Simulation summary

## P63/mmc NbSe2(0001) on P63/mmc InSe(0001)
r2SCAN+rVV10 results
closest atomic contact across the interface: 3.52 Å
interface dipole potential: 0.231 eV